DFT results

Formula & Case & Theory & Remark & r(N···Si) of the scissile bond in the transition structure [Å] & Magnitude of the TS imaginary frequency with the slab atoms held fixed [cm-1] & Bader charge on the adsorbate in the transition state (net) [e] & E$_{ZPE}$(TS) − E$_{ZPE}$(IS) [eV] \\
\hline
splitting of SiClN(CH$_{3}$)$_{2}$* into N(CH$_{3}$)$_{2}$* + SiCl* on the mixed silicon/titanium-terminated Ti$_{5}$Si$_{3}$(0001) surface & - & rev-vdW-DF2 & the program warned about an electronic state & 3.46 & 118 & -1.26 & -0.06 \\
SiH$_{3}$N(CH$_{3}$)$_{2}$(ads) → N(CH$_{3}$)$_{2}$(ads) + SiH$_{3}$(ads) on Mo$_{3}$Si(110) (Si termination, Si precoverage 8.9 nm⁻²) & in-plane cell area 1.35 nm² & rev-vdW-DF2 & - & 2.40 & 153 & -0.38 & -0.05 \\